Simulation summary

Crystal	Space group	System	Functional	Result
trigonal Li3SmBi2	No. 164	(10-10) surface plane, film thickness 8.1 Å	GGA-PBEsol	surface energy σ 0.86 J/m^2
ScAlGe	P4/nmm	(100) surface, 11.6 Å film	r²SCAN+SOC	density of electronic states g(E) within roughly 0.2 eV on either side of the Fermi level 0.515 states/eV per atom
tetragonal HfPd4Zn5	No. 123	(1 0 1) surface plane, film thickness 6.0 Å	WC	density of electronic states g(E) within roughly 0.2 eV on either side of the Fermi level 0.531 states/eV per atom
gamma-trititanium pentoxide	No. 15	-	GFN1-xTB (tight binding)	density of electronic states g(E) within roughly 0.4 eV on either side of the Fermi level 1.375 states/eV per atom
orthorhombic NiHfAs2	No. 62	(0 0 1) surface plane, film thickness 13.0 Å	r²SCAN+rVV10	E_vac − EF 4.88 eV
pyrite-type palladium diselenide	-	-	HSEsol	density of electronic states g(E) within roughly 0.4 eV on either side of the Fermi level 0.440 states/eV per atom
monoclinic Sc3ZrO	No. 8	neutral scandium vacancy (site 2 of 4), 30-atom host supercell	r²SCAN+SOC	density of electronic states g(E) within roughly 0.4 eV on either side of the Fermi level 0.987 states/eV per atom
SnGe7C2	I-4m2	neutral C-on-Ge antisite (site 4 of 4), 50-atom cell	LDA	density of electronic states g(E) within roughly 0.4 eV on either side of the Fermi level 0.234 states/eV per atom
rhombohedral Zr4SnS8	No. 166	tantalum atom occupying a zirconium lattice site (site 1 of 2), 1 out of 8	HSEsol	density of electronic states g(E) within roughly 0.4 eV on either side of the Fermi level 0.304 states/eV per atom
Rb5KAsBi	P3m1	-	SCAN+rVV10	cell volume per atom 45.4 Å³ per atom
monoclinic SrWO4 (strontium tungstate)	No. 13	-	PET-OMat-S+D3(BJ) (machine-learned potential)	cell volume per atom 14.3 Å³ per atom
Sc5SiS4	I4/m	-	LDA	cell volume per atom 17.1 Å³ per atom